According to PET-OMat-S (machine-learned potential), ordered Nb0.5Ta0.5Al3 (space group C2/m) (biaxially strained by +2% in the (001) plane) has an energy relative to the unstrained cell of 9.840 meV/atom and a mean in-plane stress, positive in tension of 4.746 GPa.
According to rigid-ion Morse (force field), Li2ZnO2 (space group P-3m1) has a volume of 8.5 Å³/atom.